DFT results

PBE gives Sc3AlN4 [#139] ((001) biaxial strain, ε = +0.5%) a hole effective mass (harmonic mean over directions) of 0.339 m₀.
PBEsol predicts that scheelite-type CaSeO4 (remark: doubtful) has a hole effective mass (harmonic mean over directions) of 6.528 m₀.